Crystal	Case	Method	Remark	Result
cleavage of the Si–Si bond in the Si cluster model Si(SiH3)F2-SiH3 by aqueous OH⁻	3 further explicit waters, etchant at 1 mol/L, associative path	DLPNO-CCSD(T)/CBS//B3LYP-D4 plus ωB97M-V/SMD solvation	this method missed its lab check	Gibbs energy of the reactant complex relative to the separated reactants (25 °C) 38.1 kJ/mol; Gibbs energy of the first transition state relative to the separated reactants (Si-O forms and 2 H transfers, 25 °C) 40.5 kJ/mol; Gibbs energy of the first intermediate relative to the separated reactants (adduct, 25 °C) -47.8 kJ/mol; Gibbs energy of the second transition state relative to the separated reactants (Si-Si breaks, 25 °C) -3.3 kJ/mol; Gibbs energy of the second intermediate relative to the separated reactants (with the bond broken and a new group on the center, 25 °C) -15.9 kJ/mol; Gibbs energy of the third transition state relative to the separated reactants (2 H transfers, 25 °C) -4.8 kJ/mol
aqueous Si-H hydrolysis of the SiGe model cluster Si(GeH3)(SiH3)(OH)-H by H2O	3 further explicit waters, in pure water, direct path with no adduct	LC-ωPBE-D3(BJ)/SMD//B3LYP-D4	this method missed its lab check	Gibbs energy of the reactant complex relative to the separated reactants (25 °C) 12.1 kJ/mol; Gibbs energy of the transition state relative to the separated reactants (Si-O forms, Si-H breaks and 3 H transfers, 25 °C) 107.2 kJ/mol; Gibbs energy of the product complex relative to the separated reactants (25 °C) -60.1 kJ/mol
HF2⁻-induced splitting of Ge(SiH3)3-SiH3 (SiGe model cluster) at its Ge–Si bond under aqueous conditions	3 further explicit waters, etchant at 1 mol/L, direct path with no adduct	ωB97M-V/SMD//B3LYP-D4	this method missed its lab check	Gibbs energy of the reactant complex relative to the separated reactants (25 °C) 30.5 kJ/mol; Gibbs energy of the transition state relative to the separated reactants (Si-F forms, Ge-F forms, Ge-Si breaks and H transfer, 25 °C) 177.6 kJ/mol; Gibbs energy of the product complex relative to the separated reactants (25 °C) 34.3 kJ/mol
oxidative reaction of H2O2 with the Ge–H bond of Ge(SiH3)2F–H (a molecular model of SiGe) in aqueous medium	3 further explicit waters, etchant at 1 mol/L, multistep oxidation	LC-ωPBE-D3(BJ)/SMD//B3LYP-D4	this method missed its lab check	Gibbs energy of the reactant complex relative to the separated reactants (25 °C) 23.6 kJ/mol; Gibbs energy of the first transition state relative to the separated reactants (Ge-O forms and 2 H transfers, 25 °C) 66.5 kJ/mol; Gibbs energy of the intermediate relative to the separated reactants (adduct, 25 °C) 64.0 kJ/mol; Gibbs energy of the second transition state relative to the separated reactants (Ge-O forms, H-O forms, Ge-H breaks and O-O breaks, 25 °C) 162.2 kJ/mol; Gibbs energy of the product complex relative to the separated reactants (25 °C) -354.5 kJ/mol
aqueous-phase oxidation of Ge(OH)2F-SiH3 (a model cluster for SiGe) with H2O2 at the Ge-Si bond	3 further explicit waters, etchant at 1 mol/L, multistep oxidation	r2SCAN-D4/SMD//B3LYP-D4	this method missed its lab check	Gibbs energy of the reactant complex relative to the separated reactants (25 °C) 15.2 kJ/mol; Gibbs energy of the first intermediate relative to the separated reactants (with the bond whole, 25 °C) 29.5 kJ/mol; Gibbs energy of the second transition state relative to the separated reactants (Ge-Si breaks and H transfer, 25 °C) 35.7 kJ/mol; Gibbs energy of the second intermediate relative to the separated reactants (with the bond broken and nothing in its place, 25 °C) -24.6 kJ/mol; Gibbs energy of the third intermediate relative to the separated reactants (with the bond broken and nothing in its place, 25 °C) -33.5 kJ/mol; Gibbs energy of the fourth transition state relative to the separated reactants (Ge-O forms, O-O breaks and 3 H transfers, 25 °C) 7.2 kJ/mol
the aqueous cleavage of the Si-C bond of Si(CH2SiH3)(OH)2-CH2SiH3 (a cluster model of SiC or SiCO) by HF2⁻	3 further explicit waters, etchant at 1 mol/L, associative path	ωB97M-V/SMD//B3LYP-D4	this method missed its lab check	Gibbs energy of the reactant complex relative to the separated reactants (25 °C) 13.4 kJ/mol; Gibbs energy of the first transition state relative to the separated reactants (Si-F forms, 25 °C) 71.1 kJ/mol; Gibbs energy of the intermediate relative to the separated reactants (adduct, 25 °C) 49.9 kJ/mol; Gibbs energy of the second transition state relative to the separated reactants (Si-C breaks and 3 H transfers, 25 °C) 148.1 kJ/mol; Gibbs energy of the product complex relative to the separated reactants (25 °C) -88.0 kJ/mol
the aqueous cleavage of the Si-N bond of Si(OH)3-N(CH3)2 (a cluster model of SiCN) by OH⁻	3 further explicit waters, etchant at 1 mol/L, associative path	LC-ωPBE-D3(BJ)/SMD//B3LYP-D4	this method missed its lab check	Gibbs energy of the reactant complex relative to the separated reactants (25 °C) -3.6 kJ/mol; Gibbs energy of the first transition state relative to the separated reactants (Si-O forms and 2 H transfers, 25 °C) 47.0 kJ/mol; Gibbs energy of the intermediate relative to the separated reactants (adduct, 25 °C) -14.8 kJ/mol; Gibbs energy of the second transition state relative to the separated reactants (Si-N breaks, 25 °C) -9.9 kJ/mol; Gibbs energy of the product complex relative to the separated reactants (25 °C) -53.9 kJ/mol
oxidative attack of H2O2 together with HCl on the Si–Si bond of the silicon model cluster SiH(SiH3)2-SiH3 in water	3 further explicit waters, etchant at 1 mol/L, its parts already together, one-step oxidation	r2SCAN-D4/SMD//B3LYP-D4	this method missed its lab check	Gibbs energy of the reactant complex relative to the separated reactants (25 °C) 34.9 kJ/mol; Gibbs energy of the transition state relative to the separated reactants (2 Si-O bonds form, Si-Si breaks, O-O breaks and H transfer, 25 °C) 91.9 kJ/mol; Gibbs energy of the product complex relative to the separated reactants (25 °C) -442.4 kJ/mol